Computed values

With r2SCAN meta-GGA, we obtain for Sr2Rh3AuSn4 in P-4m2, no. 115 a cell volume per atom of 22.9 Å³ per atom.

With r2SCAN+U, we obtain for MnCrTi(PO4)3 in R3c an n-type DOS effective mass of 17 m_e, a N_c at 300 K of 1.7e+21 cm⁻³, a separation between the lowest conduction band and the next one of the same spin of 0.00 eV, an exchange splitting between the conduction band minima of the two spin channels of 0.01 eV, a valence-band hole effective mass of 6.0 m_e and an effective hole mass for density of states calculations of 6.2 m_e.

Calculations on Zr2Ta2Rh in I4/mmm, no. 139 with r2SCAN meta-GGA yield a bulk modulus of 162 GPa.

With r2SCAN meta-GGA, we obtain for NiPt in Pm, no. 6 a mean atoms-in-molecules (AIM) charge on Ni of 0.37 e and a mean atoms-in-molecules (AIM) charge on Pt of -0.37 e.

With r2SCAN meta-GGA, we obtain for FePd2Pt9 in P4/mmm, no. 123 (remark: metallic, and in good metals electrons carry most of the heat) a Pugh ratio (K/G) of 3.18, a longitudinal wave speed c_L of 4.34 km/s, a transverse sound velocity of 2.04 km/s, a v_m of 2.30 km/s, a T_Debye of 277 K and a minimum lattice thermal conductivity of 0.77 W/m·K.

With r2SCAN+rVV10, we obtain for SrLaAuTe3 in Cmcm, no. 63 an energy spacing of the two uppermost valence bands of 0.00 eV.

With r2SCAN meta-GGA, we obtain for CsNiHfS3 in Cmcm, no. 63 a magnitude of the Ni spin magnetic moment with spin-orbit coupling of 0.82 Bohr magnetons and a total spin magnetic moment with spin-orbit coupling of 1.00 μB per formula unit.

With HSE06 hybrid DFT, we obtain for Mn2TiS6 in C2/m, no. 12 a calculated E_gap of 0.82 eV.

With r2SCAN meta-GGA, we obtain for Hf4GaSnC2 in P-6m2, no. 187 a first-neighbor distance r(Hf–C) of 2.27 Å, a first-neighbor distance r(Hf–Ga) of 2.92 Å and a first-neighbor distance r(Hf–Sn) of 3.06 Å.

Calculations on Gd4O4(BO3)Cl in P2_1/c, no. 14 with r2SCAN meta-GGA yield a V_zz(B) of 2.75 ×10²¹ V/m², a quadrupole asymmetry parameter for boron of 0.05, an absolute value of the nuclear quadrupole coupling constant of boron of 2.70 MHz, a highest-frequency B NQR line of 1.35 MHz, a V_zz(Cl) of 2.97 ×10²¹ V/m² and a quadrupole asymmetry parameter for chlorine of 0.14.

Calculations on CsKCuBr4 in P2_1/m, no. 11 with HSE06 hybrid DFT yield a highest Cu on-site moment magnitude within atom-centered spheres of 0.60 Bohr magnetons.

Calculations on Zr8C2N in C2/m, no. 12 with r2SCAN meta-GGA yield a V_zz(C) of 1.56 ×10²¹ V/m², a quadrupole asymmetry parameter for carbon of 0.12, a V_zz(N) of -0.94 ×10²¹ V/m², a quadrupole asymmetry parameter for nitrogen of 0.51, an absolute value of the nuclear quadrupole coupling constant of nitrogen of 0.462 MHz and a highest-frequency N NQR line of 0.406 MHz.